DFT results

| formula | system | theory | height of the precursor's Hf above the undisturbed layer's top heavy atom [Å] |
|---|---|---|---|
| bare Cu(111) | Hf(NO3)4 adsorbed on a full inhibitor layer of aniline (bound by aniline → C6H6N* + ½ H2; 5.4 per nm²), less one molecule per cell,, 1.48 nm² cell | r²SCAN+rVV10 | 3.2 |